Simulation summary

| formula | space group | case | theory | remark | result |
|---|---|---|---|---|---|
| SiH2Cl2* ⟶ SiH2Cl* + Cl* on a 8.9 nm⁻² Cl-precovered, Si-terminated Mo3Si(110) surface | - | periodic surface cell of 1.35 square nanometres | harmonic transition-state theory on rev-vdW-DF2 | this method missed its lab check on clean surfaces' barriers; the layer rearranges into a higher form than its reference, and a lower one may exist; DFT didn't follow the whole path | log10 of the backward rate constant in s⁻¹ (300 °C, per site at unit coverages) 4.1; log10 of the reaction probability per collision from the gas (300 °C, if the layer doesn't block it) -28.4 |
| anatase titanium dioxide | I41/amd | Co on the Ti site, charge +1, spin 1, about Cs symmetry, nucleus: Co with 6 O at 1.77 to 1.94 Å, part of the defect and with the most spin | PBEsol on HSE06 geometries | a lower, rearranged state exists; another electronic state than HSE06's | net spin on the atom (in its Voronoi cell) 1.054 electrons |
| monoclinic zirconium dioxide | - | interstitial Zr, overall spin moment 0 μB when the defect charge is +4, 1 μB when it is +3 | HSE06 | an unsure charge correction; such barriers missed their lab check, and real ones can be far lower | Marcus capture barrier (electron capture at charge +4) 0.66 eV |
| Al8SbAs7 | F-43m | S on As's site, an ordered alloy, on the 24g site with 4 Al neighbours at a mean 2.47 Å, in the growth that favours it most, with chemical potentials relative to the elements of -2.07 eV for S and -1.25 eV for As | r²SCAN with HSE06 band edges + a hydrogenic model with r²SCAN's band mass | not checked against measurements | formation energy with Fermi level at valence band top (charge 0) 1.10 eV |
| Mn diffusion along the Σ11 (332)[1-10] symmetric tilt grain boundary in fcc Cu | - | - | PBEsol | the same calculation in r2SCAN missed its lab check | segregation energy from its most stable site in bulk Cu (negative if bound) -0.15 eV |
| clean (111)-oriented Cu2O surface | - | C atom (bonded to H and 2 C, and to Cu of the surface) of intact adsorbed hexafluoroacetylacetone (enol), adsorbate coverage of 0.81 per nm² | r²SCAN ΔSCF on r²SCAN+rVV10 geometries | not checked against measurements; another termination may be more stable; the surface is metastable, as it has a lower form; includes a rearrangement of the slab; at best metastable, as a reacted form is lower | core-level C 1s binding-energy shift (relative to C bonded to H and 2 C in gaseous Hhfac) -2.18 eV; initial-state part of the C 1s shift (relative to C bonded to H and 2 C in gaseous Hhfac) -0.26 eV; final-state (screening) part of the C 1s shift (relative to C bonded to H and 2 C in gaseous Hhfac) -1.92 eV |
| the gas-phase abstraction Ta(CH3)3Cl2 + CH3 → Ta(CH2)(CH3)2Cl2 + CH4 | - | - | PW6B95-D3(BJ)//ωB97X-D3(BJ) | the same calculation in ωB97M-V missed its lab check on activation energies | activation enthalpy at 298 K (from separated reactants, doublet path) 27.6 kJ/mol |
| zirconium silicate (ZrSiO4) | I41/amd | La on the Zr site neighboring P on the Si site, most stable geometry for each charge state | HSE06 | the supercell may bias an open shell's anisotropy; not checked against measurements | transition level above the valence band top at a hydrostatic volume change of -1.5% (+1/0) 0.228 eV; transition level above the valence band top at a hydrostatic volume change of +1.5% (+1/0) 0.264 eV; transition level above the valence band top at -2% biaxial strain in the (001) plane (+1/0) 0.304 eV; transition level above the valence band top at +2% biaxial strain in the (001) plane (+1/0) 0.186 eV; transition level above the valence band top at -1% strain under uniaxial stress along [100] in the most favourable orientation (+1/0) 0.275 eV; transition level above the valence band top at +1% strain under uniaxial stress along [100] in the most favourable orientation (+1/0) 0.248 eV |
| beta-Ga2O3 | C2/m | Fe on Ga's site next to Si on Ga's site, charge +1, spin 5/2, on the Ga site with 4 O at a mean 1.84 Å and the Ga site with 6 O at a mean 2.00 Å, about Cs symmetry, nucleus: Si with 4 O at 1.65 Å, part of the defect, 3.29 Å from the atom with the most spin | r²SCAN on HSE06 geometries | - | net spin on the atom (in its Voronoi cell) 0.004 electrons |
| interface-adjacent O vacancy for o-HfO2(100) on a-SiO2 | - | 4.5 Å from interface 1 on the orthorhombic HfO2 side, site coordinated by 3 Hf | HSE06 | one site in one model; this method missed its lab check | isotropic Hf-177 hyperfine coupling of the atom with the most spin (charge state +1) 126.1 MHz |
| reactant-side complex (gas-phase oxidative addition, IrCl(CO)2 + CH4 → IrH(CH3)Cl(CO)2) | - | calculated as a singlet | ωB97X-D3(BJ) | - | C-H distance (bond that the reaction breaks) 1.12 Å; C-H Mayer bond order (bond that the reaction breaks) 0.87; Ir-C distance (bond that the reaction forms) 2.43 Å; Ir-C Mayer bond order (bond that the reaction forms) 0.23; Ir-H distance (bond that the reaction forms) 2.08 Å; Ir-H Mayer bond order (bond that the reaction forms) 0.13 |
| gas-phase dissociative ionization e⁻ + Zr(SiH3)(NMe2)3 → Zr(NMe2)3 + SiH3⁺ + 2 e⁻ | - | - | B2GP-PLYP-D3(BJ)//ωB97X-D3(BJ) | not checked against measurements | thermochemical threshold energy at 0 K 10.97 eV |